CoCp2 adsorbed on α-cristobalite SiO2(101) with 4.9 single silanols per nm² (molecular adsorbate, areal density 0.61 nm⁻²) was studied in RPBE-D3//r2SCAN+rVV10 (remark: the same calculation in r2SCAN+rVV10 missed its lab check), where its binding energy to the surface (negative if bound) equals -0.66 eV.